Calculated properties

When monoclinic Bi2In2Te3S3 (No. 6) is calculated with r2SCAN+D3(BJ), the ΔH_mix relative to BiInS3 (R3m) and BiInTe3 (R3m) is 40.85 meV atom⁻¹.